With r2SCAN+rVV10, we obtain for triclinic C22H28Cd3N2O14P2 (space group P-1) an elastic constant C11 of 65.1 GPa, an elastic constant C12 of 38.7 GPa, an elastic constant C13 of 27.0 GPa, an elastic constant C22 of 53.3 GPa, an elastic constant C23 of 19.7 GPa and an elastic constant C33 of 38.1 GPa.
Calculations on monoclinic Sc4SeS5 (space group C2/m) with r2SCAN yield an elastic constant C46 of -7.5 GPa.
With r2SCAN, we obtain for orthorhombic Er5Ni2In4 (space group Pbam) an elastic constant C44 of 48.2 GPa, an elastic constant C55 of 57.3 GPa and an elastic constant C66 of 45.7 GPa.
Calculations on monoclinic Ca2GaGe (space group P21/m) with r2SCAN yield an elastic constant C46 of 1.9 GPa.
Calculations on orthorhombic CaGaSb (space group Pnma) with r2SCAN+rVV10 yield an elastic constant C11 of 82.9 GPa, an elastic constant C12 of 21.0 GPa, an elastic constant C13 of 32.5 GPa, an elastic constant C22 of 81.6 GPa, an elastic constant C23 of 26.6 GPa and an elastic constant C33 of 73.1 GPa.
With r2SCAN, we obtain for arsenopyrite-type FeAsTe an elastic constant C46 of -21.9 GPa.
With r2SCAN, we obtain for In2F3 (space group C2/m) an elastic constant C11 of 48.7 GPa, an elastic constant C12 of 21.7 GPa, an elastic constant C13 of 28.5 GPa, an elastic constant C22 of 98.1 GPa, an elastic constant C23 of 26.9 GPa and an elastic constant C33 of 57.9 GPa.
With r2SCAN, we obtain for orthorhombic MnCo3Ga2 (space group Cmmm) an elastic constant C44 of 122 GPa, an elastic constant C55 of 141 GPa and an elastic constant C66 of 69.0 GPa.
Calculations on tetragonal TbNi2B2C (space group I4/mmm) with r2SCAN yield an elastic constant C11 of 306 GPa, an elastic constant C12 of 147 GPa, an elastic constant C13 of 146 GPa, an elastic constant C33 of 271 GPa, an elastic constant C44 of 66.8 GPa and an elastic constant C66 of 139 GPa.
With r2SCAN, we obtain for Sr3InGaSi2 (space group Imm2) an elastic constant C44 of 26.7 GPa, an elastic constant C55 of 30.6 GPa and an elastic constant C66 of 35.3 GPa.
With r2SCAN, we obtain for orthorhombic LaPtAl2 (space group Cmcm) an elastic constant C11 of 185 GPa, an elastic constant C12 of 50.9 GPa, an elastic constant C13 of 87.2 GPa, an elastic constant C22 of 131 GPa, an elastic constant C23 of 47.8 GPa and an elastic constant C33 of 145 GPa.
Calculations on monoclinic CsRb5Br6 (space group C2/m) with r2SCAN+rVV10 yield an elastic constant C11 of 24.7 GPa, an elastic constant C12 of 8.2 GPa, an elastic constant C13 of 13.1 GPa, an elastic constant C22 of 24.6 GPa, an elastic constant C23 of 13.0 GPa and an elastic constant C33 of 19.7 GPa.
With r2SCAN, we obtain for tetragonal ScTaRu2 (space group P4/mmm) an elastic constant C11 of 360 GPa, an elastic constant C12 of 173 GPa, an elastic constant C13 of 121 GPa, an elastic constant C33 of 415 GPa, an elastic constant C44 of 92.9 GPa and an elastic constant C66 of 148 GPa.
Calculations on YZr9O20 (space group P1) with r2SCAN yield an elastic constant C45 of -19.2 GPa, an elastic constant C46 of -22.5 GPa and an elastic constant C56 of -12.8 GPa.
Calculations on monoclinic Y2ZnInAl (space group P21/m) with r2SCAN yield an elastic constant C11 of 91.1 GPa, an elastic constant C12 of 50.0 GPa, an elastic constant C13 of 52.6 GPa, an elastic constant C22 of 118 GPa, an elastic constant C23 of 43.6 GPa and an elastic constant C33 of 97.8 GPa.
With r2SCAN+rVV10, we obtain for As5Se8 (space group F-43m) an elastic constant C11 of 44.3 GPa, an elastic constant C12 of 35.4 GPa and an elastic constant C44 of 9.7 GPa.
With r2SCAN+U, we obtain for trigonal CoPtF6 (space group P-31c) an elastic constant C11 of 84.4 GPa, an elastic constant C12 of 38.8 GPa, an elastic constant C13 of 50.4 GPa, an elastic constant C33 of 102 GPa, an elastic constant C44 of 44.0 GPa and an elastic constant C15 of -1.3 GPa.
Calculations on tetragonal Sc3GeN (space group P4/mbm) with r2SCAN yield an elastic constant C11 of 224 GPa, an elastic constant C12 of 69.0 GPa, an elastic constant C13 of 74.6 GPa, an elastic constant C33 of 203 GPa, an elastic constant C44 of 70.9 GPa and an elastic constant C66 of 80.6 GPa.
Calculations on monoclinic AgAlSn (space group P21/m) with r2SCAN yield an elastic constant C44 of 35.9 GPa, an elastic constant C55 of 15.5 GPa, an elastic constant C66 of 8.0 GPa, an elastic constant C15 of -0.4 GPa, an elastic constant C25 of -0.3 GPa and an elastic constant C35 of -0.5 GPa.
With r2SCAN, we obtain for Ta2CrSi6 (space group C222) an elastic constant C11 of 386 GPa, an elastic constant C12 of 65.6 GPa, an elastic constant C13 of 63.1 GPa, an elastic constant C22 of 334 GPa, an elastic constant C23 of 105 GPa and an elastic constant C33 of 431 GPa.
Calculations on Mg3ZnGa3 (space group C2/m) with r2SCAN yield an elastic constant C44 of 25.1 GPa, an elastic constant C55 of 43.9 GPa, an elastic constant C66 of 22.3 GPa, an elastic constant C15 of -0.8 GPa, an elastic constant C25 of 4.3 GPa and an elastic constant C35 of 1.9 GPa.
With r2SCAN, we obtain for rhombohedral Ag6ClF7 (space group R3) an elastic constant C15 of -0.5 GPa.
With r2SCAN+rVV10, we obtain for La4GePSe2 (space group P2/m) an elastic constant C46 of 20.8 GPa.
With r2SCAN, we obtain for triclinic Al8Ta6O27F (space group P1) an elastic constant C11 of 393 GPa, an elastic constant C12 of 150 GPa, an elastic constant C13 of 141 GPa, an elastic constant C22 of 359 GPa, an elastic constant C23 of 140 GPa and an elastic constant C33 of 333 GPa.